With rev-vdW-DF2, we obtain for InN (P-6m2) an average vF of 4.016 10⁵ m/s and an energy relative to wurtzite of 538.3 meV per atom. Calculations on ordered In0.75Ga0.25 (Cmmm, orthorhombic) (4 GPa) with r2SCAN meta-GGA (remark: doubtful) yield an average vF of 11.64 10⁵ m/s. With r2SCAN+SOC, we obtain for In1 N1 P1 Tl1 (R3m, rhombohedral) (3 GPa) (remark: doubtful) an average vF of 3.435 10⁵ m/s. With revPBE, we obtain for Co1 Fe3 (Pm-3m, cubic) (remark: doubtful) an average vF of 2.292 10⁵ m/s.